Calculated properties

According to r2SCAN-D4//ωB97X-D3(BJ), the gas-phase dissociative ionization e⁻ + Ir(allyl)(CO) → Ir(allyl)⁺ + CO + 2 e⁻ (remark: not checked against measurements) has a thermochemical threshold energy at 0 K of 9.94 eV. At the r²SCAN level, H at the (10-13)[1-210] symmetric tilt grain boundary in hcp Ru (one solute atom per 0.67 nm²) (remark: only its sign was checked against measurements; the host has moments that may be an artifact) shows a Rice-Wang change in the work of separation per solute atom (negative if embrittling) (solute at its most stable site on either fracture surface) of -0.70 eV and a change in the work of separation per area (solute at its most stable site on either fracture surface) of -0.17 J/m². At the harmonic transition-state theory on RPBE//rev-vdW-DF2 level, the bond scission of adsorbed AlH₂ that gives AlH* and H* on molybdenum (110) (remark: no saddle, as the path falls straight to the products) shows a log10 of the forward rate constant in s⁻¹ (200 °C) of 13.0, a log10 of the forward rate constant in s⁻¹ (300 °C) of 13.0, a log10 of the forward rate constant in s⁻¹ (400 °C) of 12.9 and a log10 of the backward rate constant in s⁻¹ (300 °C, per site at unit coverages) of 12.5. At the r²SCAN level, interstitial H next to interstitial O in beta-Si3N4 in P63/m (charge +1) (remark: such values missed their lab check) shows an initial-state N 1s binding-energy shift from the perfect crystal (one atom 3.0 Å from the defect's centre) of 0.47 eV, an initial-state N 1s binding-energy shift from the perfect crystal (one atom 3.1 Å from the defect's centre) of 0.46 eV, an initial-state N 1s binding-energy shift from the perfect crystal (one atom 3.2 Å from the defect's centre) of 0.71 eV, an initial-state N 1s binding-energy shift from the perfect crystal (one atom 3.9 Å from the defect's centre) of 0.75 eV, an initial-state N 1s binding-energy shift from the perfect crystal (one atom 4.2 Å from the defect's centre) of 0.72 eV and an initial-state N 1s binding-energy shift from the perfect crystal (one atom 4.4 Å from the defect's centre) of 0.72 eV. According to r2SCAN with a full core hole, an O atom (neighbours Zn at 1.83 Å (which has 3 O), Ga at 1.85 Å (4 O), Zn at 1.95 Å (5 O); 3.48 Å from the defect) at an O vacancy (charge +2; the missing O was bonded to 1 Ga and 2 Zn; nearest metals Zn at 2.4 Å, Zn at 2.5 Å, Ga at 3.0 Å, Zn at 3.6 Å and Zn at 3.6 Å) in amorphous indium gallium zinc oxide with an atomic ratio of In:Ga:Zn = 1:1:2 (1 eV broadening, energies calibrated against the measured ZnO peak) (remark: such values missed their lab check; a learned potential made the glass) has an onset of the O K-edge absorption (where the cross-section reaches 0.25 Mb) of 531.95 eV, a centroid of the O K-edge absorption (over 528 to 548 eV) of 538.89 eV, a peak energy of the O K-edge absorption (1st of 3 peaks) of 534.5 eV, a peak energy of the O K-edge absorption (2nd of 3 peaks) of 535.9 eV and a peak energy of the O K-edge absorption (3rd of 3 peaks) of 545.1 eV. According to LC-ωPBE-D3(BJ)/SMD//B3LYP-D4, the aqueous cleavage of the Ga-As bond of Ga(OH)2(H2O)-AsH2 (a cluster model of GaAs) by H3PO4 (6 further explicit waters, etchant at 1 mol/L, a path on which the metal first binds the new group) (remark: this method missed its lab check; a structure keeps a stray imaginary mode; includes the metal's uptake of water; the metal may hold too few waters) has a Gibbs energy of the product complex relative to the separated reactants (25 °C) of -35.4 kJ/mol. At the r²SCAN level, an O atom (bonded to 1 In and 2 Ga; 3.95 Å from the defect) at interstitial H (charge -1; as H on metal; nearest metals Zn at 1.7 Å, Zn at 1.7 Å, Zn at 2.4 Å, Zn at 3.1 Å and In at 3.1 Å) in amorphous indium gallium zinc oxide with an atomic ratio of In:Ga:Zn = 1:3:2 (remark: not checked against measurements; a learned potential made the glass; usually not the lowest form at this charge; without the cell's charged background, about 0.2 eV higher per unit of positive charge; with the core hole its sign may differ) shows an initial-state O 1s binding-energy shift (relative to its element's mean in the defect-free film) of 0.17 eV and an initial-state O 1s binding-energy shift (relative to the same atom without the defect) of -0.10 eV. According to r2SCAN+rVV10//rev-vdW-DF2, the reaction 1/2 NiSi(s) + Si2Cl6(g) → 1/2 NiSi2(s) + 3/2 SiCl4(g) (remark: not checked against measurements) has an electronic reaction energy of -0.21 eV, a reaction free energy with each gas at 1 bar (200 °C) of -0.48 eV, a reaction free energy with each gas at 1 bar (300 °C) of -0.53 eV and a reaction free energy with each gas at 1 bar (400 °C) of -0.57 eV. According to r2SCAN+rVV10, wurtzite Zn₀.₆₇Mg₀.₃₃O doped with Y (8.33% of cation sites), charge-compensated by cation vacancies (4.17% of cation sites) (fully relaxed, single Zn₂₆Mg₁₆Y₄O₄₈ SQS) has a density of 4.659 g/cm³, an effective polar phonon frequency (perpendicular to c) of 388 cm-1 and an effective polar phonon frequency (along c) of 340 cm-1. At the ωB97M-V without VV10//ωB97X-D3(BJ) level, gaseous Rh(hfac)(cod) (name: (1,5-cyclooctadiene)(hexafluoroacetylacetonato)rhodium) shows a dipole moment of 3.70 D. At the PBEsol on rescaled r2SCAN geometries level, a free-standing 0.9 nm thick (010) film of PtSi in Pnma (5 atomic layers, 300 K, current along [100]) (remark: not checked against measurements) shows a ballistic conductance per width (Fermi level shifted by -0.2 eV) of 5.03 G₀/nm, a ballistic conductance per width (Fermi level shifted by -0.1 eV) of 4.74 G₀/nm, a ballistic conductance per width (Fermi level shifted by +0.1 eV) of 4.38 G₀/nm and a ballistic conductance per width (Fermi level shifted by +0.2 eV) of 4.72 G₀/nm. According to r2SCAN+rVV10, interstitial Mo in In4AsP3 in P-43m (an ordered alloy) has a distance from the Mo atom to its nearest neighbour, P (charge +4) of 2.41 Å, a distance from the Mo atom to its nearest neighbour, P (charge +3) of 2.76 Å, a distance from the Mo atom to its nearest neighbour, P (charge +2) of 2.70 Å, a distance from the Mo atom to its nearest neighbour, P (charge +1) of 2.76 Å and a distance from the Mo atom to its nearest neighbour, P (charge 0) of 2.49 Å. According to rev-vdW-DF2, CH2CHCCH adsorbed on Ni/Si-terminated NiSi(010) (axes b < a < c) (remark: this method missed its lab check on binding energies) has a harmonic free energy of adsorption at 10 Pa (200 °C) of -1.94 eV, a harmonic free energy of adsorption at 10 Pa (300 °C) of -1.63 eV and a harmonic free energy of adsorption at 10 Pa (400 °C) of -1.32 eV. According to optB88-vdW//r2SCAN+rVV10, the reaction [C6H6N]* + HfI4 → I* + [C6H6N]HfI3 at a full inhibitor layer of aniline (bound by aniline + OH* → C6H6N* + H2O; 4.2 per nm²) on amorphous HfO₂ surface with an OH density of 6.7 nm⁻² (surface cell area 1.19 nm²) (remark: not checked against measurements; from a constrained structure, not a true saddle; one patch of a glass that a learned potential made) has a transition-state energy (relative to the separated reactants) of 0.79 eV and an activation barrier (from the adsorbed state) of 1.52 eV. At the HSE06 ΔSCF on r2SCAN+rVV10 geometries level, an N atom (in C3H10N, which has no bond to the surface; bonded to H and 3 C; donating an H bond to O) of reacted NMe3 (turned into C3H10N (with H from the slab, with no bond to the surface)) on amorphous SiO2 with 4.1 OH per nm² (coverage 0.69 per nm²) (remark: not checked against measurements; one small patch, and a learned potential made the glass; the surface is metastable, as it has a lower form; other products may be lower) shows a core-level N 1s binding-energy shift (relative to N bonded to 3 C in gaseous NMe3) of 2.73 eV. According to transition-state theory on ωB97M-V//r2SCAN+rVV10, tetrakis(dimethylamido)hafnium adsorbed on a full inhibitor layer of butanethiol (bound by BuSH + OH* → C4H9S* + H2O; 3.0 per nm²) on hydroxylated (1̄11) surface of monoclinic ZrO₂, with 4.5 bridging OH groups per nm² (in-plane cell area 1.33 nm², pressure of the gas 10 Pa) (remark: not checked against measurements; with estimated vibrations) has a log10 of the equilibrium fractional coverage by the intact molecule, ignoring reactions (250 °C) of -4.8. At the GGA-PBEsol level, polar orthorhombic (Pca21) ZrO2 with uncompensated vacancies on 1.56% of the O sites ((001) film at -2% biaxial strain, Zr32O63 cell, single domain, axis 1 the long one and 3 along the polarization as counted from fluorite) (remark: not checked against measurements) shows an elastic constant C11 of 425 GPa, an elastic constant C22 of 373 GPa, an elastic constant C33 of 377 GPa, an elastic constant C23 of 140 GPa, an elastic constant C13 of 137 GPa and an elastic constant C12 of 194 GPa. According to rev-vdW-DF2//r2SCAN+rVV10, the reaction [C2H5O]* + Ru(tmm)(CO)3 → [C2H5O]Ru(tmm)(CO)2* + CO (Ru(tmm)(CO)3 = tricarbonyl(trimethylenemethane)ruthenium) at a full inhibitor layer of ethanol (bound by EtOH + OH* → C2H5O* + H2O; 4.1 per nm²), less one molecule per cell, on amorphous TiO₂ surface with an OH density of 4.1 nm⁻² (surface cell area 1.46 nm²) (remark: not checked against measurements; one patch of a glass that a learned potential made) has a reaction energy (from the separated reactants to the adsorbed products) of 0.55 eV and a reaction energy (from the separated reactants to the separated products) of 0.69 eV. According to binary-encounter-Bethe (BEB) theory on Hartree-Fock orbitals with an ωB97M-V threshold, gaseous ZrI2 (name: zirconium diiodide) (remark: not checked against measurements; Hartree-Fock's electronic state may differ from DFT's) has a peak total electron-impact ionization cross section of 15.6 Å² and an electron energy at the peak of the ionization cross section of 54 eV. At the rev-vdW-DF2//r2SCAN+rVV10 level, the etch step HBr(g) → Br (on 1 Al and 2 Ni) + H (on 1 Al and 1 Ni) (HBr breaking its H-Br bond) on bare NiAl(110) surface (0.92 nm² supercell) (remark: not checked against measurements) shows an activation barrier (from the adsorbed state) of 0.04 eV, a transition-state energy (relative to the separated reactants) of -0.24 eV and a reverse barrier of 1.12 eV. According to r²SCAN, a Ga atom (neighbours O at 1.78, 1.82 and 1.83 Å; nearest metal Ga at 3.18 Å; 2.06 Å from the defect) at an O vacancy (charge +1; the missing O was bonded to 3 Ga; nearest metals Ga at 1.7 Å, Ga at 2.1 Å, Ga at 2.4 Å, Ga at 3.4 Å and In at 3.6 Å) in amorphous indium gallium zinc oxide with an atomic ratio of In:Ga:Zn = 1:4:1 (remark: not checked against measurements; a learned potential made the glass; this method's Ga and In couplings were 30 to 70% too small in two measured radicals; the isotropic part lacks core polarization; this form is never the stable one in HSE06) has an isotropic ⁶⁹Ga hyperfine coupling of 858 MHz, a principal ⁶⁹Ga hyperfine value (smallest in size) of 817 MHz, a principal ⁶⁹Ga hyperfine value (middle in size) of 818 MHz and a principal ⁶⁹Ga hyperfine value (largest in size) of 937 MHz. According to rev-vdW-DF2//r2SCAN+rVV10, the etch step *Sr + *OH + HF(g) → *Sr-F + H2O(g) (HF turning OH into H2O, with its F going to Sr) on hydroxylated tetragonal SrTiO3(001), SrO-ended, with 3.3 OH that bridge two Sr and 3.3 lattice OH per nm² (1.21 nm² cell) (remark: not checked against measurements; a better way to the gas may need less; the surface is metastable, as it has a lower form) has a desorption energy of the gaseous product of 1.23 eV. At the optB88-vdW//r2SCAN+rVV10 level, a full inhibitor layer of tris(dimethylamino)(methyl)silane (bound by SiMe(NMe2)3 → SiC5H15N2* + C2H6N*) on clean W(110) (1.48 nm² supercell, coverage of 1.3 molecules/nm²) (remark: r2SCAN+rVV10 missed its lab check on layers' densities and losses) shows a mean reaction energy per molecule of -2.87 eV and a reaction energy of putting back the most weakly held molecule of -2.29 eV. According to PBEsol on rescaled r2SCAN geometries, a free-standing 1.89 nm thick (111) film of Al3Sc in Pm-3m (8 atomic layers, with 3.5 F atoms/nm² adsorbed in an ordered layer on the top face, 300 K, current along [1-21]) (remark: not checked against measurements) has a ballistic conductance per width (Fermi level shifted by -0.2 eV) of 8.75 G₀/nm, a ballistic conductance per width (Fermi level shifted by -0.1 eV) of 7.96 G₀/nm, a ballistic conductance per width (Fermi level shifted by +0.1 eV) of 8.27 G₀/nm and a ballistic conductance per width (Fermi level shifted by +0.2 eV) of 8.37 G₀/nm.